Compound	Space group	Method	Remark	ΔH_mix relative to InVSe₂ (P6̄m2) and InNiSe₂ (P6̄m2) [meV per atom]
In₃VNi₂Se₆	P6̄2m, No. 189	MACE-MPA-0 (machine-learned potential)	doubtful: the cell and its end members may not have kept one structure	0.805